{"compound": "Co2NiCu", "space_group": "Imm2", "method": "EAM (force field)", "cell volume per atom [Å³ per atom]": 11.3}